DFT results

Crystal  Space group  Case  Theory  Remark  Strain energy per atom [meV/atom]
Li2VSe2  Fmm2  +2% biaxial strain in the (001) plane, other dimensions held  GGA-PBEsol  doubtful  4.176